First-principles data

1. amorphous InGaZnO₄ (a-InGaZnO₄), Zn atom (bonded to 4 O; 3.98 Å from the defect) at interstitial H (charge -1; as H on metal; nearest metals Ga at 1.7 Å, Zn at 1.7 Å, Zn at 2.8 Å, Ga at 3.1 Å and Zn at 3.2 Å): r2SCAN (remark: such values missed their lab check; a learned potential made the glass; usually not the lowest form at this charge) quadrupole coupling C_Q of ⁶⁷Zn -17.4 MHz, field-gradient asymmetry η 0.50